amorphous HfOF2, ligand transfer F* + Sn(acac)2 → acac* + SnF(acac), which hands acac to a top Hf atom (originally bonded to 6 F), 1.39 nm² cell | r2SCAN+rVV10 (remark: one site of one small amorphous model) | new O–Hf bond length in the product 2.06 Å